{"compound": "La2Y", "space_group": "R-3m, rhombohedral", "method": "r2SCAN", "net magnetic moment μ [μ_B/atom]": 0.34}
{"compound": "GeHf2V3", "space_group": "P63/mmc, hexagonal", "method": "r2SCAN", "ħω_p (intraband, unscreened) [eV]": 1.53, "position of the lowest plasmon resonance [eV]": 9.02, "αs (opaque sample) [%]": 43, "daylight transmittance of a 10 nm film [%]": 23, "absorptive part ε2 of the interband dielectric function averaged from 800 to 2500 nm": 46}
{"compound": "Mg2Sc3TiS8", "space_group": "R-3m", "method": "r2SCAN shifted to the HSE06 gap", "ordinary refractive index at 589 nm": 2.91, "nc(589 nm)": 3.54}
{"compound": "CO5PuTl", "space_group": "P63/mmc, hexagonal", "method": "r2SCAN+U", "formation enthalpy [eV atom⁻¹]": -2.20}
{"compound": "Li3MoCl6", "space_group": "P-31c", "method": "HSE06", "max abs(m) in Mo atomic spheres [μ_B]": 2.11}
{"compound": "SrPdP", "space_group": "P63/mmc", "method": "r2SCAN", "ε2^inter(3 eV)": 5.0, "ε2^inter(5 eV)": 5.4}
{"compound": "ordered In0.125Ga0.875Sb", "space_group": "F-43m, cubic", "method": "r2SCAN+rVV10", "mean Bader basin volume V_Bader of In [Å³]": 26.0, "mean Bader basin volume V_Bader of Ga [Å³]": 20.9, "mean Bader basin volume V_Bader of Sb [Å³]": 36.9}
{"compound": "Ga2La5Pt", "space_group": "Pbam, orthorhombic", "method": "r2SCAN", "ρλ along the worst axis [×10⁻¹⁶ Ω m²]": 35.3}